Computed values

Task: estimate the DFT (r2SCAN) result for cristobalite-type BAsO4 (I-4).
Answer: heat of formation -1.80 eV/atom

Q: What does DFT (r2SCAN) give for Sr9Ca17ZnO27 (R3m, no. 160)?
A: The heat of formation is -3.04 eV/atom.

Q: What does DFT (r2SCAN) give for TbInGe2O7 (C2)?
A: The heat of formation is -2.34 eV/atom.

Task: estimate the DFT-PBEsol result for LiCa2Cu2 (Cmmm, no. 65).
Answer: heat of formation -0.06 eV/atom

Q: What does DFT (r2SCAN) give for LiPt2 (Fd-3m, no. 227)?
A: The heat of formation is -0.47 eV/atom.

Task: estimate the DFT (r2SCAN) result for LaRh2In2 (P4/nmm, no. 129).
Answer: heat of formation -0.64 eV/atom

Task: estimate the DFT (r2SCAN) result for ScNi3Pt4 (I4/mmm, no. 139).
Answer: heat of formation -0.51 eV/atom

Task: estimate the r²SCAN+rVV10 result for CdAsP (Pna21, no. 33).
Answer: heat of formation -0.12 eV/atom

Q: What does DFT (r2SCAN) give for C14 Laves phase KAu2 (P63/mmc, no. 194)?
A: The heat of formation is -0.34 eV/atom.

Q: What does B3LYP give for In8Si7O24(AsO4) (Cm)?
A: The heat of formation is -2.26 eV/atom.

Q: What does r²SCAN+rVV10 give for KAlTe2 (I4/mcm, no. 140)?
A: The heat of formation is -0.95 eV/atom.

Q: What does hybrid DFT (HSE06) give for arsenopyrite-type RuSbS?
A: The heat of formation is -0.62 eV/atom.